Within PBEsol, Ti₂InN MAX phase is found to have a logarithmic mean energy of the phonons that couple, with spin-orbit coupling of 27.4 meV, a London penetration depth without defects, with spin-orbit coupling of 74 nm, a coherence length without defects, with spin-orbit coupling of 646 nm, a spread of the superconducting gap over the Fermi surface, with spin-orbit coupling of 149 % and a product of λ and the phonons' mean square energy, with spin-orbit coupling of 490 meV².